DFT results

[PET-OMat-S (machine-learned potential)] Sc3Pt2Al (Immm) (remark: without LO-TO splitting): top zone-centre optical mode = 350 cm^-1
[PBEsol] Cs2AuMnBr6 (I4/mmm, no. 139) (remark: without LO-TO splitting): top zone-centre optical mode = 268 cm^-1
[PBEsol] La3AuGa2 (P4/mmm) (remark: without LO-TO splitting): top zone-centre optical mode = 130 cm^-1
[EAM (force field)] Zr2AuAg (P4/mmm) (remark: without LO-TO splitting): top zone-centre optical mode = 173 cm^-1
[PBEsol] Zr4AsN2S (P-6m2, no. 187) (remark: without LO-TO splitting): top zone-centre optical mode = 512 cm^-1
[SevenNet-l3i5 (machine-learned potential)] LaTaN2O (Pbcm, no. 57) (remark: without LO-TO splitting): top zone-centre optical mode = 844 cm^-1
[MACE-MPA-0 (machine-learned potential)] MgNi2Ga (P4/mmm, no. 123) (remark: without LO-TO splitting): top zone-centre optical mode = 279 cm^-1
[EAM (force field)] Ti6Co5Cu (Immm, no. 71) (remark: without LO-TO splitting): top zone-centre optical mode = 299 cm^-1
[PBEsol] AuAg2In (P-3m1, no. 164) (remark: without LO-TO splitting): top zone-centre optical mode = 168 cm^-1
[MACE-MPA-0 (machine-learned potential)] ZnTiO3 (Cmc2_1, no. 36) (remark: without LO-TO splitting): top zone-centre optical mode = 743 cm^-1
[PET-OMat-S+D3(BJ) (machine-learned potential)] Sn2TeS6 (P-31m, no. 162) (remark: without LO-TO splitting): top zone-centre optical mode = 326 cm^-1
[PET-MAD-S 1.6+D3(BJ) (machine-learned potential)] In2Ga2BAs5 (I-4m2, no. 119) (remark: without LO-TO splitting): top zone-centre optical mode = 548 cm^-1
[PBEsol] MgPd5Zn2 (I4/mmm) (remark: without LO-TO splitting): top zone-centre optical mode = 267 cm^-1
[PBEsol+D3(BJ)] InGeS3 (P-31m) (remark: without LO-TO splitting): top zone-centre optical mode = 389 cm^-1
[MACE-MPA-0 (machine-learned potential)] PtNiCu6 (C2/m, no. 12) (remark: without LO-TO splitting): top zone-centre optical mode = 230 cm^-1
[PET-OMat-S (machine-learned potential)] TiNi4P2 (P4_2/mnm, no. 136) (remark: without LO-TO splitting): top zone-centre optical mode = 422 cm^-1
[Stillinger-Weber (force field)] HgZnSe2 (Pna21) (remark: without LO-TO splitting): top zone-centre optical mode = 316 cm^-1
[PBEsol] Nb2W2Mo (Fmm2, no. 42) (remark: without LO-TO splitting): top zone-centre optical mode = 243 cm^-1
[MACE-MPA-0 (machine-learned potential)] V2WCr3 (Cmmm, no. 65) (remark: without LO-TO splitting): top zone-centre optical mode = 330 cm^-1
[SevenNet-l3i5 (machine-learned potential)] MnCo5Zn2 (I4/mmm, no. 139) (remark: without LO-TO splitting): top zone-centre optical mode = 230 cm^-1
[PBEsol] Hf2Rh6C (Fm-3m, no. 225) (remark: without LO-TO splitting): top zone-centre optical mode = 593 cm^-1
[SevenNet-0 (machine-learned potential)] HfNi6Si6 (P6/mmm, no. 191) (remark: without LO-TO splitting): top zone-centre optical mode = 501 cm^-1
[PBEsol] Ga3PAsSb (Cmc21) (remark: without LO-TO splitting): top zone-centre optical mode = 351 cm^-1
[PBEsol] NbAu2 (I4/mmm, no. 139) (remark: without LO-TO splitting): top zone-centre optical mode = 199 cm^-1